Calculated properties

According to MACE-MPA-0 (machine-learned potential), hexagonal YNi3Cu2 (P6/mmm) (+0.75% biaxial strain in the (0001) plane) (remark: without LO-TO splitting) has a maximum zone-center phonon frequency (no LO-TO splitting) of 277 cm⁻¹.